compound & space group & case & functional & remark & total spin moment per cell [Bohr magnetons] & max. atomic spin moment m_s [Bohr magnetons] \\
\hline
Mo2FeCsO8 & P-3 & point defect Fe_Mo^{×}, 36 atoms per supercell & PBEsol & not the ground state & 17 & 3.746 \\
RuLa2CaO6 & P21/c & point defect La_i^{×}, 40 atoms per supercell & r2SCAN & - & 5 & 1.256 \\
PuNa3O4 & Fmmm & point defect Ar_i^{×}, 32 atoms per supercell & PBEsol & - & 12 & 2.668 \\
VCs2F6 & Fm-3m & point defect Fe_V, 1 in every 4 substituted & r2SCAN & - & 7 & 4.152 \\